With ωB97M(2) with measured sublimation enthalpies, we obtain for the reaction MoHCp(CO)3(g) + 5 NH3(g) → Mo(s) + 5 HCN(g) + 3 CO(g) + 8 H2(g) (remark: the same calculation in ωB97M-V missed its lab check) a heat of reaction at 298 K (ΔH) of 9.79 eV.
Calculations on the reaction Rh(C2H4)2(acac)(g) + 3/4 chd(g) → Rh(s) + 5/4 C6H6(g) + 2 C2H4(g) + 2 CO(g) + 11/4 H2(g) (acac: acetylacetonate, chd: 1,3-cyclohexadiene) with ωB97M-V with measured sublimation enthalpies (remark: this method missed its lab check) yield a heat of reaction at 298 K (ΔH) of 1.46 eV.
With ωB97M(2) with measured sublimation enthalpies, we obtain for the reaction Ir(CH2CHCHCH2)Cp(g) + 47/2 N2O(g) → Ir(s) + 9 CO2(g) + 47/2 N2(g) + 11/2 H2O(g) (remark: the same calculation in ωB97M-V missed its lab check) a heat of reaction at 298 K (ΔH) of -72.43 eV.
Calculations on the reaction Ru(cymene)(tmm)(g) + 19 O2(g) → Ru(s) + 14 CO2(g) + 10 H2O(g) (cymene: p-cymene, tmm: trimethylenemethane) with ωB97M-V with measured sublimation enthalpies (remark: this method missed its lab check) yield a heat of reaction at 298 K (ΔH) of -82.42 eV.